Computed values

We ran optB86b-vdW on r²SCAN geometries on a substitutional Zn impurity at the Ti site (Zn_Ti) in TiAl3 (space group I4/mmm) (chemical potentials bounded by the elemental phases or spontaneous vacancy formation, competing compounds not considered) (remark: not checked against measurements) and found that its solution energy of Zn under Ti-rich conditions, relative to bulk Zn is 2.32 eV and its solution energy of Zn under Al-rich conditions, relative to bulk Zn is 0.71 eV.
When an extra Bi atom in hydrogenated amorphous silicon carbonitride (SiCN:H) with 39% H (charge +2, Fermi level at mid-gap, mean over cells' lowest sites) is calculated with DD-PBE0 on r²SCAN geometries (remark: not checked against measurements; the glass is a bond-switching model; the glass settled further in some cells), the solution energy with a gas-phase Bi atom as reference is 2.02 eV.
We ran r²SCAN+rVV10 on rescaled r²SCAN geometries on N at a vacancy trap on the Ir sublattice of IrAl (space group Pm-3m) (N coordinated by 4 Al and 1 Ir, vacancy formation energy included, N from NH3 releasing H2, removed Ir referenced to elemental Ir) (remark: not checked against measurements; the real crystal is probably full of vacancies, unlike this ideal one) and found that its energy of solution ΔE_sol (ZPE not included) is 2.44 eV and its solution energy including r2SCAN zero-point energy is 2.03 eV.
When substitutional Al (Al_Re) in Re (space group P63/mmc) is calculated with optB86b-vdW on r²SCAN geometries (remark: not checked against measurements), the impurity formation energy of Al with μ_Al = E_bulk(Al) is 0.03 eV.
We ran r2SCAN on a single Mo impurity atom in glassy SiO2 with 1 OH group to 6 Si (defect charge +2, EF at mid-gap, mean over cells (lowest-energy site in each)) (remark: not checked against measurements; the glass is a bond-switching model; the glass settled further in some cells) and found that its solution energy with bulk molybdenum as the reference state is 4.17 eV and its solution energy with a gas-phase Mo atom as reference is -1.45 eV.
We ran RPBE on r²SCAN geometries on Co on V's site in V2AlC (space group P63/mmc) (remark: not checked against measurements) and found that its heat of solution of cobalt (references: bulk Co and bulk V) is 1.52 eV.
When one Ar atom in amorphous Nb2O5 (at one cell's lowest site, centred 2.73 Å from the nearest atom of the undisturbed glass, closest contact Ar to O 2.88 Å) is calculated with r²SCAN on r²SCAN+rVV10 geometries (remark: not checked against measurements; a learned potential made the glass), the energy of solution from the gas phase (negative if energetically favourable) is 0.35 eV.
When a substitutional Au impurity at the Mo site (Au_Mo) in Mo2N (space group I41/amd) is calculated with RPBE on r²SCAN geometries (remark: not checked against measurements; the host's order may not be its lowest; the perfect host can distort, which makes this less sure; the ideal crystal is unstable in this method; may not be converged with the cell's size), the heat of solution of gold (references: bulk Au and bulk Mo) is 1.60 eV.
We ran PBE0-D3(BJ) on r²SCAN+rVV10 geometries on one Ne atom in vitreous Si3N4 (at the minimum-energy site of one simulation cell, centre 2.59 Å from the closest atom of the guest-free glass, closest contact Ne···N = 2.63 Å) (remark: not checked against measurements; a learned potential made the glass) and found that its energy of solution from the gas phase (negative if energetically favourable) is 0.27 eV.
We ran r2SCAN on an Al interstitial defect (Al_i) in HfN (space group Fm-3m) (remark: not checked against measurements; it pushes an atom of N off its site) and found that its impurity formation energy of Al with μ_Al = E_bulk(Al) is 9.13 eV.
When a Co interstitial defect (Co_i) in Mo2C (space group Pbcn) is calculated with PBEsol on r²SCAN geometries (remark: not checked against measurements), the impurity formation energy of Co with μ_Co = E_bulk(Co) is 3.29 eV.
When an interstitial metal atom, Cu, in a-SiN:H with hydrogen concentration of 20 at.% (defect charge -1, EF at mid-gap, mean over cells (lowest-energy site in each)) is calculated with DD-PBE0 on r²SCAN geometries (remark: not checked against measurements; the glass is a bond-switching model; the guest binds to a flaw of the glass in some cells), the solution energy with a gas-phase Cu atom as reference is -1.24 eV.
When interstitial Mo in amorphous Nb2O5 (charge state 0, averaged over the lowest-energy site in each cell) is calculated with r2SCAN (remark: not checked against measurements; a learned potential made the glass), the solution energy with bulk molybdenum as the reference state is 0.71 eV and the solution energy with a gas-phase Mo atom as reference is -4.90 eV.
When one HF molecule in phosphosilicate glass with one P to eight Si (modelled as Si32P4O74) (at one cell's lowest site, centred 2.23 Å from the nearest atom of the undisturbed glass, closest contact H to O 1.48 Å) is calculated with r²SCAN+rVV10 (remark: not checked against measurements; the glass is a bond-switching model), the energy of solution from the gas phase (negative if energetically favourable) is -0.73 eV and the solution-energy zero-point correction ΔE_ZPE is 0.07 eV.
We ran r²SCAN+rVV10 on rescaled r²SCAN geometries on H trapped at a vacancy of Ti in Ti2AlN (space group P63/mmc) (H next to 1 Al and 2 Ti, including the vacancy's formation, H taken from H2 gas, removed Ti referred to the pure element) (remark: not checked against measurements) and found that its energy of solution ΔE_sol (ZPE not included) is 3.39 eV and its solution energy including r2SCAN zero-point energy is 3.48 eV.
We ran RPBE on rescaled r²SCAN geometries on interstitial P in Mo (space group Im-3m) (most stable site, P next to 6 Mo, P taken from P2 gas) (remark: not checked against measurements) and found that its energy of solution ΔE_sol (ZPE not included) is 3.00 eV and its solution energy including r2SCAN zero-point energy is 3.06 eV.